wet-chemical Si-Si bond oxidation by aqueous peracetic acid in a Si(OH)₃-Si(SiH₃)₃ cluster representing silicon, 3 further explicit waters, etchant at 1 mol/L, multistep oxidation; B3LYP-D4/C-PCM (remark: this method missed its lab check); Gibbs free energy increase at 25 °C between the two points that define the ωB97M-V barrier 69.2 kJ mol⁻¹
reaction of the F⁻ anion with ScF₂(H₂O)–NHSc(OH)₂(H₂O) (model compound for ScN) that cleaves the Sc–N linkage in water, 3 further explicit waters, etchant at 1 mol/L, a path on which the metal first binds the new group; B3LYP-D4/C-PCM (remark: this method missed its lab check; the metal has fewer neighbors than in many solids, so may react far more easily than its film; the metal may hold too few waters; ωB97M-V's barriers on metals are below measured ones; forms with a further bridge, which can be much lower, were left out); Gibbs free energy increase at 25 °C between the two points that define the ωB97M-V barrier 56.2 kJ mol⁻¹
reaction of the F⁻ anion with GeH₂(SiH₃)–SiH₃ (model compound for SiGe) that cleaves the Ge–Si linkage in water, 6 further explicit waters, etchant at 1 mol/L, direct path with no adduct; B3LYP-D4/C-PCM (remark: this method missed its lab check; rough, as its top isn't a saddle; ωB97M-V's barriers for Ge and SiGe are far above those from measured etch rates); Gibbs free energy increase at 25 °C between the two points that define the ωB97M-V barrier 178.9 kJ mol⁻¹
reaction of aqueous HF plus H₃O⁺ that breaks the Ge–N bond in a GeF₃-NH₂ cluster representing the oxidized surface of germanium nitride, 3 further explicit waters, etchant at 1 mol/L, its parts already together, associative path; B3LYP-D4/C-PCM (remark: this method missed its lab check); Gibbs free energy increase at 25 °C between the two points that define the ωB97M-V barrier 100.1 kJ mol⁻¹
the aqueous cleavage of the Sc-N bond of ScCl2(H2O)-NHSc(OH)2(H2O) (a cluster model of ScN) by HF with H3O⁺, 3 further explicit waters, etchant at 1 mol/L, its parts already together, a path on which the metal first binds the new group; B3LYP-D4/C-PCM (remark: this method missed its lab check; a structure keeps a stray imaginary mode; rough, as its top isn't a saddle; the metal has fewer neighbors than in many solids, so may react far more easily than its film; the metal may hold too few waters; ωB97M-V's barriers on metals are below measured ones; forms with a further bridge, which can be much lower, were left out); Gibbs free energy increase at 25 °C between the two points that define the ωB97M-V barrier 64.3 kJ mol⁻¹
the aqueous cleavage of the Si-O bond of Si(CH2Cl)(CH3)2-OSiH3 (a cluster model of a silylated oxide or low-k film) by HF2⁻, 3 further explicit waters, etchant at 1 mol/L, associative path; B3LYP-D4/C-PCM (remark: this method missed its lab check); Gibbs free energy increase at 25 °C between the two points that define the ωB97M-V barrier 87.9 kJ mol⁻¹
aqueous scission of the indium–oxygen bond in InF₂(H₂O)-OIn(OH)₂(H₂O) (a molecular model for In₂O₃) by HF in the presence of H₃O⁺, 3 further explicit waters, etchant at 1 mol/L, its parts already together, a path on which the metal first binds the new group; B3LYP-D4/C-PCM (remark: this method missed its lab check; the metal has fewer neighbors than in many solids, so may react far more easily than its film; the metal may hold too few waters; ωB97M-V's barriers on metals are below measured ones; forms with a further bridge, which can be much lower, were left out); Gibbs free energy increase at 25 °C between the two points that define the ωB97M-V barrier 56.5 kJ mol⁻¹
aqueous cleavage of the Si-O bond of Si(CH=CH2)(CH3)2-OSiH3 (a cluster model of a silylated oxide or low-k film) by H3PO4, 3 further explicit waters, etchant at 1 mol/L, direct path with no adduct; B3LYP-D4/C-PCM (remark: this method missed its lab check); Gibbs free energy increase at 25 °C between the two points that define the ωB97M-V barrier 105.0 kJ mol⁻¹
the aqueous cleavage of the Si-O bond of Si(OSiH3)F2-OSiH3 (a cluster model of SiO2) by acid hydrolysis with H3O⁺, 2 further explicit waters, etchant at 1 mol/L, associative path; B3LYP-D4/C-PCM (remark: this method missed its lab check; a lower path may exist; probably too high, as the hydronium must stay beside the bond); Gibbs free energy increase at 25 °C between the two points that define the ωB97M-V barrier 91.1 kJ mol⁻¹
aqueous-phase Si–O bond scission in the SiO₂ cluster model Si(OSiH₃)₃-OSiH₃ by HF in the presence of HCl, 3 further explicit waters, etchant at 1 mol/L, its parts already together, associative path; B3LYP-D4/C-PCM (remark: this method missed its lab check); Gibbs free energy increase at 25 °C between the two points that define the ωB97M-V barrier 78.9 kJ mol⁻¹
aqueous oxidation of the Ge-Ge bond of Ge(OGeH3)2(GeH3)-GeH3 (a cluster model of germanium under its native oxide) by peracetic acid, 3 further explicit waters, etchant at 1 mol/L, multistep oxidation; B3LYP-D4/C-PCM (remark: this method missed its lab check; ωB97M-V's barriers for Ge and SiGe are far above those from measured etch rates); Gibbs free energy increase at 25 °C between the two points that define the ωB97M-V barrier 72.1 kJ mol⁻¹
aqueous cleavage of the Al-N bond of Al(NH₂)₂(NH₃)-NHAl(NH₂)₂(NH₃) (a cluster model of AlN) by H₂O₂ (keeping its O-O bond), 3 further explicit waters, etchant at 1 mol/L, a path on which the metal first binds the new group; B3LYP-D4/C-PCM (remark: this method missed its lab check; the metal has fewer neighbors than in many solids, so may react far more easily than its film; the metal may hold too few waters; ωB97M-V's barriers on metals are below measured ones; forms with a further bridge, which can be much lower, were left out); Gibbs free energy increase at 25 °C between the two points that define the ωB97M-V barrier 56.2 kJ mol⁻¹